Compound	Symmetry	Method	Remark	Result
Cd2Sn2PAs3	C2	DFT-HSE06	-	V/N 27.5 Å^3/atom
La3ScS4	Pm-3m	DFT-HSE06	-	density of states within about 0.4 eV of the Fermi energy 0.496 states/eV per atom; Voigt–Reuss–Hill shear modulus 42.12 GPa; Hill-averaged Young's modulus 109.1 GPa; highest Γ-point phonon frequency of the simulation cell 290.5 cm^-1; ΔH_mix relative to ScS (Fm-3m) and LaS (Fm-3m) 120.5 meV atom⁻¹; Hill-averaged Poisson ratio 0.295
Cd3Zn2Se2Te3	Imm2	DFT-PBEsol	without LO-TO splitting	highest Γ-point phonon frequency 196 cm^-1
BaSrAlNbO6	F-43m	DFT-PBEsol	doubtful	electron effective mass 0.91 m_0